DFT results

Gd6H2C3O (C2/m, no. 12) / r2SCAN meta-GGA / bare plasma frequency ωpl 1.85 eV / Fermi velocity vF (rms) 3.31 ×10⁵ m/s / interconnect figure of merit ρλ 50.7 ×10⁻¹⁶ Ω m² / lowest Drude plasma frequency 1.42 eV / ωp,max 2.30 eV / best-axis ρλ 33.2 ×10⁻¹⁶ Ω m²
Pt3AuSn6 (R-3m) / r2SCAN meta-GGA / minimum Pt–Sn interatomic distance 2.71 Å / minimum Pt–Au interatomic distance 2.76 Å
Zr2Cr3Si4 (P21/c, no. 14) / r2SCAN meta-GGA / magnetic moment per atom 0.00 Bohr magnetons per atom
ScMgNi (I4mm, no. 107) / r2SCAN meta-GGA / ratio of absorption cross-section to particle volume for a small sphere suspended in water at wavelengths of 400 to 700 nm 21 μm²/μm³ / ratio of absorption cross-section to particle volume for a small sphere suspended in water at wavelengths of 700 to 1350 nm 7.4 μm²/μm³
CsC3N3Se3 (C2/c) / r²SCAN+rVV10 shifted to the HSE06 gap / refractive index at 589 nm at 30° to the c axis 1.80 / refractive index nb at 589 nm 2.17 / index of refraction at 589 nm along a principal axis tilted 33° from a 3.63
Y2Ir3Pd2B4 (Fmmm) / r2SCAN meta-GGA / Y 4d contribution to N(EF) in states per eV per Y atom 0.79 / Ir 5d contribution to N(EF) in states per eV per Ir atom 0.32 / Pd 4d contribution to N(EF) in states per eV per Pd atom 0.36 / B 2p contribution to N(EF) in states per eV per B atom 0.17
ZnSnO3 (R-3c, no. 167) / r2SCAN meta-GGA / electron band mass 0.22 m_0
C10H8O3 (P-1) / r²SCAN+rVV10 / me* at 2° from c 1.6 m_0 / electron effective mass along an axis tilted 16 degrees from [110] 13 m_0
Ca2Pt7GaSi3 (I-4m2, no. 119) / r2SCAN meta-GGA / optical dielectric constant (real part, 633 nm) -1.6 / ε2 at 633 nm 27
Sr2V3O8(OH) (P21/m, no. 11) / r²SCAN+U / elastic stiffness C44 39.9 GPa / elastic stiffness C55 36.5 GPa / elastic stiffness C66 43.9 GPa / elastic stiffness C15 -18.5 GPa / elastic stiffness C25 -3.3 GPa / elastic stiffness C35 -4.6 GPa
CaCuAuP (P4/nmm) / r2SCAN meta-GGA / volume per atom 18.7 Å³/atom
C8H16CaO9P2 (C2/c, no. 15) / HSE06 hybrid DFT / theoretical band gap 5.16 eV